Relaxed structures from a DFT study of Fe on Pd's site in free-standing monolayer PdSe2 (pentagonal)

They can include metastable forms and reference structures, such as a clean host or a free molecule. Learned potentials proposed many of the starting structures, and made any amorphous part.

A slab (FePd59Se120, charge +1, net moment 3 μB), relaxed in r2SCAN+rVV10:
180
Lattice="33.8549 0 0 0 29.2301 0 0 0 18" pbc="T T F"
Se 15.7 1.393 8.247
Se 21.343 1.396 8.244
Se 26.984 1.401 8.239
Se 32.625 1.404 8.204
Se 2.832 4.342 8.212
Se 8.458 4.327 8.227
Se 14.094 4.321 8.241
Se 19.735 4.318 8.245
Se 25.378 4.316 8.25
Se 31.012 4.32 8.243
Se 4.414 7.244 8.245
Se 10.06 7.243 8.246
Se 15.701 7.241 8.244
Se 21.342 7.242 8.242
Se 26.982 7.245 8.24
Se 32.617 7.252 8.219
Se 2.814 10.167 8.242
Se 8.453 10.168 8.242
Se 14.094 10.167 8.241
Se 19.734 10.165 8.243
Se 25.375 10.164 8.244
Se 31.017 10.169 8.236
Se 4.416 13.088 8.246
Se 10.059 13.087 8.248
Se 15.701 13.087 8.245
Se 21.342 13.088 8.242
Se 26.983 13.09 8.24
Se 32.626 13.091 8.239
Se 2.807 16.011 8.247
Se 8.45 16.01 8.247
Se 14.092 16.011 8.245
Se 19.733 16.01 8.244
Se 25.374 16.009 8.244
Se 31.017 16.009 8.243
Se 10.062 18.929 8.249
Se 15.702 18.932 8.246
Se 21.343 18.934 8.245
Se 26.984 18.934 8.244
Se 32.629 18.933 8.244
Se 31.008 21.849 8.242
Se 14.092 21.857 8.246
Se 19.733 21.856 8.246
Se 25.372 21.853 8.247
Se 10.064 24.771 8.245
Se 15.702 24.777 8.246
Se 21.343 24.78 8.246
Se 26.984 24.782 8.248
Se 8.448 27.711 8.246
Se 14.092 27.705 8.242
Se 19.734 27.702 8.246
Se 25.375 27.698 8.249
Se 31.003 27.681 8.246
Se 4.378 1.377 8.287
Se 10.054 1.389 8.254
Se 4.421 18.931 8.252
Se 2.807 21.853 8.255
Se 8.448 21.854 8.253
Se 4.435 24.766 8.264
Se 32.625 24.78 8.251
Se 2.802 27.718 8.322
Fe 2.201 0.702 8.999
Pd 7.834 0.711 9.011
Pd 13.482 0.703 9.004
Pd 19.128 0.701 9.005
Pd 24.774 0.7 9.005
Pd 30.422 0.692 8.993
Pd 5.029 3.63 8.992
Pd 10.664 3.623 9
Pd 16.306 3.624 9.004
Pd 21.951 3.625 9.005
Pd 27.596 3.627 9.005
Pd 33.228 3.63 8.973
Pd 2.193 6.55 8.991
Pd 13.485 6.549 9.002
Pd 19.128 6.548 9.003
Pd 24.771 6.547 9.004
Pd 30.409 6.55 8.995
Pd 7.843 6.551 8.999
Pd 5.027 9.471 9.009
Pd 10.666 9.472 9.004
Pd 16.307 9.471 9.003
Pd 21.949 9.471 9.003
Pd 27.592 9.473 9
Pd 33.234 9.473 8.991
Pd 2.199 12.393 9.003
Pd 7.842 12.393 9.006
Pd 13.486 12.394 9.004
Pd 19.128 12.394 9.003
Pd 24.769 12.394 9.003
Pd 30.411 12.396 9.001
Pd 5.022 15.316 9.009
Pd 10.665 15.316 9.008
Pd 16.307 15.316 9.005
Pd 21.949 15.317 9.003
Pd 27.591 15.317 9.002
Pd 33.234 15.317 9.002
Pd 2.202 18.24 9.008
Pd 7.845 18.238 9.009
Pd 13.486 18.239 9.006
Pd 19.128 18.239 9.005
Pd 24.77 18.239 9.005
Pd 30.414 18.24 9.004
Pd 5.022 21.16 9.018
Pd 10.664 21.16 9.009
Pd 16.306 21.162 9.006
Pd 21.948 21.162 9.006
Pd 27.59 21.162 9.006
Pd 33.229 21.163 9.001
Pd 2.208 24.084 9.015
Pd 7.847 24.084 9.012
Pd 13.485 24.086 9.005
Pd 19.128 24.086 9.006
Pd 24.771 24.084 9.007
Pd 30.413 24.082 9.009
Pd 5.028 27.003 9.028
Pd 10.66 27.006 9.003
Pd 16.305 27.008 9.005
Pd 21.95 27.009 9.006
Pd 27.592 27.01 9.009
Pd 33.227 27.003 9.011
Se 0.023 0.027 9.712
Se 1.599 2.915 9.678
Se 33.821 5.866 9.741
Se 5.63 0 9.796
Se 11.271 0.002 9.769
Se 16.913 0.007 9.765
Se 22.556 0.009 9.763
Se 28.203 0.014 9.754
Se 12.881 2.935 9.761
Se 18.522 2.931 9.763
Se 24.164 2.928 9.767
Se 29.809 2.922 9.758
Se 7.252 2.952 9.758
Se 5.63 5.852 9.756
Se 11.272 5.851 9.761
Se 16.913 5.853 9.763
Se 22.554 5.856 9.763
Se 28.192 5.862 9.762
Se 1.594 8.779 9.754
Se 7.248 8.784 9.768
Se 12.884 8.78 9.763
Se 18.523 8.777 9.763
Se 24.164 8.776 9.763
Se 29.808 8.779 9.755
Se 5.627 11.701 9.767
Se 11.272 11.699 9.766
Se 16.913 11.699 9.764
Se 22.553 11.701 9.762
Se 28.194 11.704 9.76
Se 33.835 11.702 9.759
Se 1.594 14.622 9.764
Se 7.239 14.624 9.768
Se 12.882 14.624 9.765
Se 18.523 14.623 9.764
Se 24.163 14.622 9.764
Se 29.806 14.623 9.763
Se 5.63 17.543 9.772
Se 11.273 17.543 9.77
Se 16.914 17.545 9.766
Se 22.554 17.546 9.764
Se 28.197 17.546 9.762
Se 33.84 17.546 9.765
Se 1.587 20.466 9.769
Se 7.239 20.465 9.773
Se 12.881 20.469 9.765
Se 18.522 20.468 9.766
Se 24.162 20.466 9.768
Se 29.803 20.465 9.768
Se 5.639 23.382 9.788
Se 11.274 23.388 9.769
Se 16.914 23.391 9.767
Se 22.555 23.392 9.765
Se 28.197 23.391 9.763
Se 33.842 23.39 9.763
Se 1.57 26.293 9.791
Se 7.244 26.314 9.761
Se 12.878 26.317 9.759
Se 18.521 26.315 9.765
Se 24.162 26.312 9.769
Se 29.799 26.306 9.779

A slab (FePd23Se48, net moment 2 μB), relaxed in rev-vdW-DF2:
72
Lattice="17.0348 11.7633 0 -17.0348 11.7633 0 0 0 18" pbc="T T F"
Se -1.247 1.395 8.163
Se -2.874 4.35 8.171
Se 2.867 4.367 8.164
Se -6.926 7.288 8.237
Se -1.245 7.294 8.171
Se 4.451 7.297 8.214
Se 10.122 7.29 8.232
Se -2.856 10.235 8.2
Se 2.835 10.236 8.221
Se 8.507 10.233 8.235
Se 14.188 10.224 8.22
Se -6.926 13.17 8.237
Se -1.24 13.173 8.218
Se 10.116 13.172 8.236
Se -8.531 16.11 8.235
Se -2.852 16.112 8.233
Se -1.24 19.05 8.249
Se -8.54 10.228 8.257
Se -12.66 13.152 8.284
Se 4.445 13.179 8.253
Se 2.836 16.121 8.27
Se 8.499 16.111 8.255
Se 4.442 19.066 8.309
Se -14.189 10.3 8.413
Pd -0.64 3.644 8.889
Pd 5.056 3.646 8.992
Pd -9.14 6.586 9.038
Pd -3.465 6.59 8.959
Pd 2.217 6.584 8.954
Pd 7.895 6.589 8.997
Pd -6.304 9.528 8.998
Pd -0.629 9.527 8.961
Pd 5.056 9.531 9.003
Pd 10.735 9.53 9.002
Fe -14.82 12.469 9
Pd -9.147 12.473 9.022
Pd -3.466 12.47 8.987
Pd 2.214 12.469 9.003
Pd 7.895 12.469 9.017
Pd 13.576 12.465 8.978
Pd -6.305 15.409 9.005
Pd -0.627 15.407 9.003
Pd 5.058 15.412 9.042
Pd 10.733 15.41 9.002
Pd -3.466 18.349 9.008
Pd 2.211 18.355 9.049
Pd -0.628 21.292 9.012
Pd -11.967 9.53 9.106
Se 1.582 2.874 9.584
Se -4.065 2.948 9.74
Se -0.015 5.871 9.69
Se -4.07 8.826 9.745
Se 1.592 8.817 9.735
Se -16.981 11.787 9.716
Se -5.68 5.887 9.762
Se 5.668 5.888 9.756
Se -9.733 8.826 9.824
Se 7.281 8.826 9.773
Se -11.359 11.778 9.834
Se -5.687 11.766 9.767
Se -0.016 11.759 9.752
Se 5.669 11.766 9.787
Se 11.356 11.769 9.767
Se -9.759 14.712 9.783
Se -4.078 14.705 9.771
Se 1.594 14.702 9.785
Se 7.286 14.704 9.801
Se -5.692 17.648 9.776
Se -0.022 17.641 9.792
Se 5.675 17.645 9.828
Se -4.075 20.592 9.771
Se 1.562 20.573 9.837

A slab (FePd59Se120, net moment 2 μB), relaxed in r2SCAN+rVV10:
180
Lattice="33.8549 0 0 0 29.2301 0 0 0 18" pbc="T T F"
Se 10.054 1.395 8.249
Se 15.701 1.395 8.244
Se 21.343 1.395 8.244
Se 26.985 1.396 8.243
Se 32.627 1.39 8.214
Se 2.834 4.329 8.227
Se 8.447 4.319 8.249
Se 14.092 4.319 8.244
Se 19.734 4.319 8.244
Se 25.377 4.319 8.244
Se 31.007 4.32 8.215
Se 4.423 7.244 8.25
Se 10.059 7.242 8.245
Se 15.701 7.242 8.244
Se 21.343 7.242 8.244
Se 26.986 7.242 8.244
Se 32.626 7.245 8.221
Se 2.809 10.165 8.246
Se 8.449 10.165 8.244
Se 14.092 10.165 8.244
Se 19.734 10.165 8.244
Se 25.377 10.165 8.244
Se 31.018 10.165 8.24
Se 4.416 13.088 8.244
Se 10.058 13.088 8.244
Se 15.701 13.088 8.244
Se 21.343 13.088 8.244
Se 26.986 13.088 8.244
Se 32.628 13.088 8.244
Se 2.807 16.011 8.244
Se 8.449 16.011 8.244
Se 14.092 16.011 8.244
Se 19.734 16.011 8.244
Se 25.377 16.011 8.244
Se 31.019 16.011 8.244
Se 4.416 18.934 8.247
Se 10.058 18.934 8.244
Se 15.701 18.934 8.244
Se 21.343 18.934 8.244
Se 26.986 18.934 8.244
Se 32.628 18.933 8.242
Se 8.448 21.857 8.247
Se 14.092 21.857 8.244
Se 19.734 21.857 8.244
Se 25.377 21.857 8.244
Se 31.016 21.855 8.242
Se 10.056 24.78 8.244
Se 15.701 24.78 8.244
Se 21.343 24.78 8.244
Se 26.986 24.78 8.244
Se 32.622 24.777 8.237
Se 14.092 27.703 8.244
Se 19.734 27.703 8.244
Se 25.377 27.703 8.245
Se 31.013 27.699 8.23
Se 4.364 1.395 8.285
Se 2.811 21.86 8.254
Se 4.415 24.79 8.276
Se 8.444 27.703 8.253
Se 2.821 27.76 8.337
Pd 33.224 3.622 8.947
Fe 2.2 0.701 9.001
Pd 7.838 0.704 9.011
Pd 13.485 0.702 9.002
Pd 19.128 0.702 9.004
Pd 24.771 0.702 9.005
Pd 30.418 0.698 8.992
Pd 5.027 3.628 9.02
Pd 10.664 3.624 9.006
Pd 16.307 3.625 9.004
Pd 21.949 3.625 9.004
Pd 27.593 3.625 9.002
Pd 2.202 6.545 8.991
Pd 7.845 6.549 9.007
Pd 13.486 6.548 9.004
Pd 19.128 6.548 9.004
Pd 24.77 6.548 9.004
Pd 30.413 6.548 8.989
Pd 5.024 9.472 9.009
Pd 10.664 9.471 9.004
Pd 16.307 9.471 9.004
Pd 21.949 9.471 9.004
Pd 27.592 9.471 9.004
Pd 33.233 9.47 8.994
Pd 2.201 12.394 9.004
Pd 7.843 12.394 9.004
Pd 13.486 12.394 9.004
Pd 19.128 12.394 9.004
Pd 24.77 12.394 9.004
Pd 30.413 12.394 9.004
Pd 5.022 15.317 9.004
Pd 10.664 15.317 9.004
Pd 16.307 15.317 9.004
Pd 21.949 15.317 9.004
Pd 27.592 15.317 9.004
Pd 33.234 15.317 9.004
Pd 2.2 18.24 9.004
Pd 7.843 18.24 9.004
Pd 13.486 18.24 9.004
Pd 19.128 18.24 9.004
Pd 24.77 18.24 9.004
Pd 30.413 18.24 9.004
Pd 5.023 21.163 9.012
Pd 10.664 21.163 9.004
Pd 16.307 21.163 9.004
Pd 21.949 21.163 9.004
Pd 27.592 21.163 9.004
Pd 33.232 21.162 8.999
Pd 2.198 24.089 9.016
Pd 7.844 24.085 9.013
Pd 13.486 24.086 9.004
Pd 19.128 24.086 9.004
Pd 24.77 24.086 9.004
Pd 30.41 24.084 9.001
Pd 10.663 27.009 9.002
Pd 16.307 27.009 9.004
Pd 21.949 27.009 9.004
Pd 27.593 27.009 9.003
Pd 33.228 27.005 8.987
Pd 5.031 27.011 9.052
Se 0.036 0.009 9.718
Se 1.578 2.872 9.663
Se 29.813 2.931 9.748
Se 33.839 5.842 9.726
Se 5.629 0.011 9.786
Se 11.271 0.007 9.763
Se 16.913 0.008 9.763
Se 22.555 0.008 9.763
Se 28.203 0.009 9.758
Se 7.242 2.933 9.776
Se 12.88 2.93 9.763
Se 18.522 2.93 9.763
Se 24.164 2.93 9.763
Se 5.633 5.856 9.771
Se 11.27 5.854 9.763
Se 16.913 5.854 9.763
Se 22.555 5.854 9.763
Se 28.2 5.854 9.76
Se 1.589 8.772 9.754
Se 7.24 8.778 9.767
Se 12.88 8.777 9.763
Se 18.522 8.777 9.763
Se 24.164 8.777 9.763
Se 29.808 8.776 9.758
Se 5.628 11.7 9.765
Se 11.27 11.7 9.763
Se 16.913 11.7 9.763
Se 22.555 11.7 9.763
Se 28.198 11.7 9.763
Se 33.839 11.699 9.761
Se 1.595 14.623 9.763
Se 7.237 14.623 9.763
Se 12.88 14.623 9.763
Se 18.522 14.623 9.763
Se 24.164 14.623 9.763
Se 29.807 14.623 9.763
Se 5.628 17.546 9.763
Se 11.27 17.546 9.763
Se 16.913 17.546 9.763
Se 22.555 17.546 9.763
Se 28.198 17.546 9.763
Se 33.84 17.546 9.763
Se 1.592 20.468 9.763
Se 7.238 20.468 9.767
Se 12.88 20.469 9.763
Se 18.522 20.469 9.763
Se 24.164 20.469 9.763
Se 29.807 20.469 9.763
Se 5.631 23.39 9.782
Se 11.27 23.392 9.763
Se 16.913 23.392 9.763
Se 22.555 23.392 9.763
Se 28.197 23.392 9.764
Se 33.832 23.39 9.759
Se 1.568 26.305 9.778
Se 7.248 26.314 9.784
Se 12.88 26.315 9.763
Se 18.522 26.315 9.763
Se 24.164 26.315 9.763
Se 29.809 26.315 9.76

A slab (FePd23Se48, charge -1, net moment 1 μB), relaxed in rev-vdW-DF2:
72
Lattice="17.0348 11.7633 0 -17.0348 11.7633 0 0 0 18" pbc="T T F"
Se -1.256 1.398 8.107
Se -2.883 4.367 8.126
Se 2.862 4.348 8.152
Se -1.242 7.293 8.182
Se 4.453 7.301 8.155
Se 10.13 7.28 8.187
Se -2.862 10.232 8.243
Se 2.823 10.242 8.187
Se 8.511 10.239 8.168
Se 14.208 10.235 8.163
Se -1.244 13.168 8.245
Se 4.434 13.189 8.225
Se 10.114 13.179 8.182
Se 8.495 16.126 8.227
Se -6.927 7.299 8.263
Se -8.541 10.219 8.325
Se -12.692 13.155 8.343
Se -6.925 13.165 8.275
Se -8.535 16.093 8.25
Se -2.847 16.106 8.261
Se 2.829 16.132 8.282
Se -1.237 19.031 8.254
Se 4.421 19.093 8.344
Se -14.169 10.334 8.398
Pd -0.64 3.633 8.851
Pd 2.227 6.583 8.912
Pd 5.052 9.537 8.94
Pd 10.735 9.53 8.938
Pd 13.57 12.47 8.918
Pd 5.052 3.655 9
Pd -3.465 6.588 8.967
Pd 7.899 6.591 8.957
Pd -6.298 9.527 9.05
Pd -0.626 9.523 8.973
Fe -14.82 12.469 8.999
Pd -3.466 12.467 9.027
Pd 2.214 12.47 8.993
Pd 7.894 12.472 8.959
Pd -6.307 15.408 9.026
Pd -0.624 15.401 9.034
Pd 5.055 15.415 9.025
Pd 10.728 15.411 8.964
Pd -3.47 18.348 9.001
Pd -0.623 21.284 8.981
Pd -9.141 6.587 9.053
Pd -9.141 12.468 9.074
Pd 2.202 18.356 9.079
Pd -11.965 9.543 9.157
Se 1.566 2.841 9.601
Se -4.064 2.949 9.686
Se 0.012 5.845 9.663
Se 5.67 5.91 9.714
Se 1.603 8.809 9.708
Se 7.278 8.832 9.701
Se -16.95 11.781 9.653
Se 5.672 11.766 9.736
Se 11.353 11.767 9.708
Se -4.072 20.607 9.712
Se -5.677 5.872 9.763
Se -4.064 8.815 9.789
Se -5.685 11.766 9.812
Se -0.005 11.752 9.762
Se -9.776 14.709 9.81
Se -4.082 14.706 9.799
Se 1.603 14.698 9.796
Se 7.288 14.701 9.761
Se -0.03 17.638 9.818
Se 5.668 17.643 9.829
Se -5.703 17.661 9.766
Se 1.563 20.588 9.839
Se -9.725 8.809 9.89
Se -11.349 11.781 9.893

A slab (FePd59Se120, charge -1, net moment 1 μB), relaxed in r2SCAN+rVV10:
180
Lattice="33.8549 0 0 0 29.2301 0 0 0 18" pbc="T T F"
Se 32.608 1.388 8.135
Se 30.99 4.338 8.149
Se 15.701 1.398 8.242
Se 21.343 1.394 8.243
Se 26.978 1.392 8.219
Se 2.84 4.326 8.218
Se 19.732 4.319 8.243
Se 25.366 4.323 8.232
Se 10.067 7.24 8.24
Se 15.703 7.242 8.242
Se 21.344 7.24 8.246
Se 26.982 7.241 8.24
Se 32.63 7.243 8.213
Se 4.432 7.251 8.223
Se 2.802 10.168 8.23
Se 8.453 10.166 8.236
Se 14.092 10.163 8.243
Se 19.733 10.164 8.244
Se 25.374 10.165 8.244
Se 31.012 10.166 8.237
Se 4.416 13.093 8.236
Se 10.062 13.09 8.234
Se 15.703 13.088 8.239
Se 21.344 13.087 8.244
Se 26.986 13.085 8.248
Se 32.628 13.084 8.245
Se 2.806 16.012 8.241
Se 8.451 16.011 8.236
Se 14.092 16.01 8.238
Se 19.734 16.01 8.241
Se 25.376 16.011 8.245
Se 31.019 16.01 8.249
Se 4.41 18.941 8.245
Se 10.057 18.938 8.236
Se 15.701 18.935 8.237
Se 21.343 18.933 8.241
Se 26.985 18.931 8.246
Se 8.45 21.858 8.24
Se 14.092 21.856 8.238
Se 19.734 21.857 8.238
Se 25.377 21.858 8.239
Se 15.701 24.782 8.238
Se 21.343 24.779 8.239
Se 26.983 24.773 8.235
Se 14.091 27.702 8.248
Se 19.733 27.704 8.24
Se 25.372 27.705 8.227
Se 31.032 27.713 8.177
Se 10.049 1.399 8.277
Se 8.438 4.302 8.295
Se 14.089 4.316 8.251
Se 32.625 18.927 8.25
Se 2.812 21.867 8.267
Se 31.024 21.855 8.257
Se 4.396 24.818 8.314
Se 10.052 24.79 8.257
Se 32.62 24.759 8.25
Se 8.44 27.695 8.309
Se 4.326 1.389 8.362
Se 2.852 27.805 8.37
Pd 30.409 0.705 8.934
Pd 33.215 3.612 8.875
Fe 2.2 0.702 9.002
Pd 13.49 0.701 9.01
Pd 19.128 0.702 9.001
Pd 24.766 0.702 8.992
Pd 5.026 3.634 9.039
Pd 10.666 3.625 9.032
Pd 16.308 3.625 9.004
Pd 21.947 3.624 9.003
Pd 27.585 3.622 8.971
Pd 2.212 6.548 8.96
Pd 13.49 6.547 9.006
Pd 19.128 6.548 9.004
Pd 24.767 6.549 9.002
Pd 7.852 6.551 9.008
Pd 30.409 6.551 8.967
Pd 5.019 9.48 8.987
Pd 10.669 9.471 8.998
Pd 16.308 9.471 9.002
Pd 21.948 9.47 9.005
Pd 27.589 9.469 9.002
Pd 33.23 9.469 8.986
Pd 2.202 12.395 8.996
Pd 7.847 12.398 8.993
Pd 13.488 12.394 8.998
Pd 19.128 12.394 9.002
Pd 24.769 12.394 9.005
Pd 30.411 12.393 9.003
Pd 5.022 15.32 8.996
Pd 10.667 15.318 8.994
Pd 16.308 15.317 8.998
Pd 21.948 15.316 9.002
Pd 27.589 15.315 9.006
Pd 33.234 15.313 9.005
Pd 2.199 18.238 9.006
Pd 7.845 18.241 8.996
Pd 13.487 18.24 8.996
Pd 19.128 18.24 8.999
Pd 24.768 18.24 9.003
Pd 30.409 18.236 9.009
Pd 5.026 21.164 9.012
Pd 10.667 21.164 8.997
Pd 16.308 21.163 8.997
Pd 21.948 21.162 8.999
Pd 27.587 21.162 9.005
Pd 33.237 21.154 9.019
Pd 2.189 24.085 9.044
Pd 7.847 24.082 9.027
Pd 13.489 24.084 8.999
Pd 19.128 24.086 8.998
Pd 24.766 24.086 8.996
Pd 30.404 24.082 9
Pd 10.671 27.011 9.028
Pd 16.309 27.01 9
Pd 21.948 27.008 8.999
Pd 27.59 27.009 8.973
Pd 33.231 26.999 8.967
Pd 7.848 0.698 9.067
Pd 5.04 27.021 9.123
Se 0.074 0.014 9.642
Se 1.548 2.829 9.632
Se 28.207 0.006 9.725
Se 29.817 2.939 9.687
Se 0.003 5.815 9.684
Se 28.205 5.843 9.74
Se 1.587 8.766 9.735
Se 7.232 8.78 9.749
Se 29.817 26.331 9.712
Se 11.278 0.01 9.782
Se 16.912 0.009 9.76
Se 22.555 0.005 9.761
Se 7.224 2.919 9.828
Se 12.884 2.928 9.776
Se 18.522 2.93 9.762
Se 24.165 2.931 9.755
Se 5.636 5.874 9.757
Se 11.273 5.86 9.77
Se 16.913 5.854 9.763
Se 22.554 5.851 9.765
Se 12.88 8.775 9.762
Se 18.522 8.776 9.763
Se 24.164 8.778 9.764
Se 29.807 8.774 9.756
Se 5.631 11.707 9.753
Se 11.271 11.702 9.755
Se 16.913 11.701 9.76
Se 22.555 11.698 9.764
Se 28.199 11.694 9.764
Se 33.845 11.692 9.755
Se 1.595 14.621 9.76
Se 7.237 14.624 9.752
Se 12.88 14.622 9.756
Se 18.522 14.623 9.759
Se 24.163 14.624 9.762
Se 29.805 14.622 9.765
Se 5.629 17.549 9.755
Se 11.27 17.548 9.752
Se 16.912 17.547 9.756
Se 22.553 17.545 9.762
Se 28.194 17.543 9.767
Se 33.84 17.54 9.766
Se 1.599 20.465 9.773
Se 7.244 20.468 9.76
Se 12.881 20.468 9.757
Se 18.523 20.469 9.757
Se 24.164 20.471 9.758
Se 29.802 20.466 9.768
Se 5.627 23.39 9.783
Se 11.273 23.393 9.759
Se 16.912 23.393 9.756
Se 22.553 23.391 9.759
Se 28.188 23.393 9.765
Se 33.825 23.382 9.784
Se 1.562 26.308 9.786
Se 7.267 26.295 9.845
Se 12.889 26.31 9.77
Se 18.524 26.314 9.759
Se 24.167 26.318 9.751
Se 5.648 0.013 9.865
